Simulation summary

We ran DFT (PBE) on monoclinic Ag2Ni3Sn2 (Cm) (remark: doubtful: it includes the strain energy of another functional's geometry) and found that its E_form is 0.12 eV/atom.
We ran MACE-MPA-0 (machine-learned potential) on trigonal ordered CuAl0.5Ga0.5O2 (P312) and found that its E_form is -1.83 eV/atom.
We ran MACE-MPA-0 (machine-learned potential) on hexagonal MnCoGe (P6_3/mmc) and found that its E_form is -0.22 eV/atom.
We ran DFT (PBEsol) on rhombohedral RuCoSi4 (R-3m) and found that its E_form is -0.43 eV/atom.